Ga2Al3BSb4As2 [Cm] was studied in DFT-r2SCAN, where its average volume per atom equals 25 Å3/atom. A neutral Pt-on-B antisite in CaPt3B [P-6m2] (30-atom cell) was studied in DFT-PBEsol, where its density of states within about 0.4 eV of the Fermi energy equals 0.318 states/eV per atom. Ru substituting for Co in V2CoGa [P4/mmm] (1 in 8) was studied in DFT-r2SCAN, where its substitutional energy equals -2.0 eV. The (100) surface of Pd2AuAg2In2 [C2/m] (9.1 Å film) was studied in DFT-HSE06, where its density of states within about 0.2 eV of the Fermi energy equals 0.331 states/eV per atom. the ordered Hf0.5Zr0.5O2 (1 1 0) surface [I4_1/amd] (5.3 Å slab) was studied in DFT-HSE06, where its computed electronic band gap equals 3.6 eV. Within vdW-DF-cx, the orthorhombic perovskite yttrium indium oxide (1 0 0) surface (8.7 Å slab) is found to have an electron affinity (EA) of 4.1 eV. Boron-site gallium in AlB2-type yttrium diboride (1 of 16 replaced) was studied in DFT-PBEsol, where its substitutional energy equals 1.1 eV. Within DFT-r2SCAN, zinc-site gallium in beryllium zinc sulfide BeZnS2 [I-42d] (1 of 8 replaced) is found to have a substitutional energy of 2.0 eV. A neutral indium vacancy in indium gallium aluminum antimonide In2GaAl3Sb6 [Pmm2] (relative to the pure elements, supercell of 48 atoms) was studied in DFT-r2SCAN (remark: doubtful), where its formation enthalpy equals 2.6 eV. Within WC, the AlSiP3 (1 0 0) surface [Pnma] (8.8 Å slab) (remark: doubtful: the cells may differ in a second way, such as a distortion that only some of them made, so their differences needn't come from the stated change) is found to have a computed electronic band gap of 0.5 eV. Within DFT-PBEsol, BaPtAl2 intermetallic [Cmcm] is found to have an average volume per atom of 24 Å3/atom. Titanium-site zirconium in TiNbCo5Al intermetallic [P4/mmm] (1 of 4 replaced) was studied in MACE-MPA-0 (machine-learned potential), where its substitutional energy equals 1.0 eV. The (1 0 0) surface of barium strontium bismuth oxide Ba2Sr4Bi3O2 [I4/mmm] (7.6 Å slab) was studied in TM, where its electron work function equals 3.0 eV. The (11-20) surface of CoPdGe2Si2 [R3m] (4.0 Å film) was studied in SG4 (remark: doubtful: it includes the strain energy of another functional's geometry), where its γ_surf equals 1.3 J/m^2. Within DFT-r2SCAN, a neutral hafnium-on-ruthenium antisite in hafnium ruthenium platinum silicide HfRuPtSi2 [I-4m2] (periodic cell with 45 atoms) is found to have a density of states within about 0.4 eV of the Fermi energy of 0.353 states/eV per atom. Tin-site calcium (site 2 of 2) in tin disulfide [R-3m] (1 of 12 replaced) was studied in RS-DDH (remark: doubtful: the cell, or its vacuum, may be too small for this result), where its computed maximum gap around the Fermi energy equals 0.890 eV, its computed gap between the highest occupied and lowest unoccupied levels equals 0.883 eV and its maximum spin magnetic moment on a single atom equals 0.506 μ_B. When undoped SnS2 (2H) is measured, the band gap is 2.18 eV. Within DFT-r2SCAN, the (1 0 0) surface of copper nickel oxide CuNiO2 [C2/m] (7.2 Å slab) (remark: doubtful) is found to have a maximum spin magnetic moment on a single atom of 1.559 μ_B, a density of states within about 0.2 eV of the Fermi energy of 0.299 states/eV per atom and a spin polarization around the Fermi energy of -32.74 %. Mg3HgTe4 [P-43m] was studied in DFT-HSE06, where its average volume per atom equals 34 Å3/atom. Within HISS, Ti4Cu3Ag3 intermetallic [Amm2] (remark: not the ground state) is found to have a computed electronic band gap of 0.0 eV. LuIrAl intermetallic [P-62m] was studied in DFT-PBEsol, where its average volume per atom equals 18 Å3/atom. Within DFT-r2SCAN, CuPt2NiAl4 intermetallic [Pmmm] is found to have an average volume per atom of 13 Å3/atom. Ta4Al5 intermetallic [I4/mmm] was studied in SevenNet-l3i5 (machine-learned potential), where its B_0 equals 152 GPa. Within r2SCAN+D3(BJ)-ATM, phosphorus-site germanium in ordered Ga1.5Al1.5N2P [P-4m2] (1 of 8 replaced) (remark: doubtful: the cell isn't fully relaxed) is found to have a substitutional energy of 1.7 eV. A neutral Al vacancy (next to 3 N and 1 P) in In2Al2N3P [Pm] (32-atom cell, from the pure elements) was studied in DFT-r2SCAN, where its formation enthalpy equals 3.4 eV.